Calculated properties

## beta-SiC, Ag at the Si position, 3C polytype, charge +1, spin 1, about C3v symmetry, nucleus: Si with 4 C at 1.87 to 1.89 Å, 3.76 Å from the atom with the most spin, mean of 3 alike
HSE06 results
remark: the isotropic part lacks core polarization
isotropic ²⁹Si hyperfine parameter A<sub>iso</sub>: -3.59 MHz
anisotropic part b of the silicon-29 hyperfine interaction (where A∥ = a + 2b): -0.27 MHz

## α-quartz SiO<sub>2</sub>, defect pair of Ge at the Si position and S at the O position, charge -1, spin 1/2, about C1 symmetry, nucleus: Si with 4 O at 1.58 to 1.63 Å, 3.22 Å from the atom with the most spin
PBEsol on HSE06 geometries results
remark: a lower, rearranged state exists; the isotropic part lacks core polarization
isotropic ²⁹Si hyperfine parameter A<sub>iso</sub>: -21.1 MHz
anisotropic part b of the silicon-29 hyperfine interaction (where A∥ = a + 2b): -0.91 MHz

## diamond cubic Si (space group Fd-3m), defect pair of a substitutional Zn atom and Cr in an interstitial position, charge -1, spin 5/2, about C3v symmetry, nucleus: Si with 3 Si at 2.34 to 2.38 Å, 1 Zn at 2.45 Å and 1 Cr at 2.68 Å, 2.68 Å from the atom with the most spin, mean of 3 alike
DD-PBE0 on HSE06 geometries results
remark: rough, as it's sensitive to the k-mesh; the isotropic part lacks core polarization
isotropic ²⁹Si hyperfine parameter A<sub>iso</sub>: 4.34 MHz
anisotropic part b of the silicon-29 hyperfine interaction (where A∥ = a + 2b): -1.79 MHz